Calculated properties

trigonal platinum selenide PtSe2 [P-3m1] | HSE06 hybrid DFT | calculated single-layer band gap: 1.93 eV